{"formula": "an O vacancy near the interface of SiO2 on Si3N4", "case": "0.4 Å into the amorphous Si3N4 from interface 2, at a site bonded to 2 Si", "xc": "HISS", "remark": "one site in one model; a metastable level in HSE06; the same calculation in HSE06 missed its lab check", "(+2/+1) charge transition level above the VBM of amorphous Si3N4 [eV]": 1.63}